DFT results

HSE06 hybrid DFT gives a neutral cadmium vacancy (VCd) in ScCdAlO₄ (R3m, No. 160) (28-atom supercell) a theoretical max. energy gap near EF of 2.709 eV, a theoretical energy gap between occupied and unoccupied states of 0.659 eV, a total spin magnetic moment of the cell of 2 Bohr magnetons and a largest atomic spin magnetic moment of 0.493 Bohr magnetons.
DFT (PBEsol) gives the (110) surface plane of Al₂PAs (Pmn2₁, No. 31) (film 6.8 angstroms in thickness) an ionization energy of 5.58 eV.
DFT (PBEsol) gives the (101̄0) surface plane of CoCu (P3̄m1, No. 164) (film 4.3 angstroms in thickness) a surface energy per unit area of 2.16 J m-2.
DFT (PBE) predicts that TaNb₃O₈ (Cmmm, No. 65) has an electronic DOS in a window of about ±0.4 eV centered on the Fermi energy of 0.469 states/eV per atom.
DFT (PBE) predicts that Cs₂PbGeI₄Br₂ (I4/mmm, No. 139) (remark: doubtful: it includes the strain energy of another functional's geometry) has an energy of mixing ΔE_mix (reference states: Cs₂PbGeI₆ and Cs₂PbGeBr₆, both in space group Fm3̄m) of 0.522 meV atom⁻¹.
r2SCAN+rVV10 gives the (010) surface of Fe3CoPdNi (Amm2) (7.1 Å film) (remark: doubtful: it includes the strain energy of another functional's geometry) a surface energy per unit area of 2.51 J m-2.
DFT (PBE) gives a sulfur atom occupying a chlorine lattice site (SCl) in H₁₂CrN₄Cl₂I (C2/m, No. 12) (1 in every 4 substituted) a total spin magnetic moment of the cell of 5 Bohr magnetons and a largest atomic spin magnetic moment of 2.785 Bohr magnetons.
GLLB-SC predicts that the (110) surface plane of zinc blende InP (F4̄3m, No. 216) (film 16.6 angstroms in thickness) has a theoretical min. direct gap of 1.987 eV. In the lab, InP (F-43m) shows a band gap of 1.3 eV (p-type).
WC gives NiAgAl2 (R-3m) a lowest Γ-point phonon frequency excluding acoustic modes (imaginary reported as negative) of 74.69 cm-1.
EAM (force field) predicts that Ti₂AgCu (P4mm, No. 99) (remark: doubtful: it relaxed to a cell whose proportions differ from the given one's by over 8%) has an elastic stiffness coefficient c44 of 68.48 GPa.
PET-MAD-S 1.6 (machine-learned potential) predicts that a calcium atom occupying a lanthanum lattice site (CaLa) in LaB₆ (Pm3̄m, No. 221) (1 in every 4 substituted) has a ΔE_sub of 0.66 eV.
DFT (PBE) predicts that the (110) surface of Ni2MnFe (P4/mmm) (3.7 Å film) has an average nearest-neighbour interatomic distance of 2.436 angstrom, a z_max − z_min of the slab's atomic positions of 2.108 angstrom and a minimum nearest-neighbour distance of 2.405 angstrom.
SCAN gives an antimony atom occupying a silicon lattice site (SbSi) (site 2 of 2) in HfZrSi₂O₈ (I4̄m2, No. 119) (dopant: Sb, 25%) (remark: doubtful) a total spin magnetic moment of the cell of 0.500 Bohr magnetons and a largest atomic spin magnetic moment of 0.116 Bohr magnetons.
r2SCAN meta-GGA gives a neutral palladium antisite on the gallium site (PdGa) (9-fold site) in PdGa₅ (I4/mcm, No. 140) (48-atom host supercell, Ga-rich regime) a ΔEf of 0.65 eV.
PBE+D3(BJ) gives a 2D slab of CuSnO₂ (P4mm, No. 99) (thickness of 3 layers) (remark: doubtful) an electronic DOS in a window of about ±0.2 eV centered on the Fermi energy of 0.363 states/eV per atom.
DFT-LDA predicts that Zr₂Si₂SO₇ (Cm, No. 8) has a hole effective mass mh* harmonically averaged over directions of 1.482 mₑ.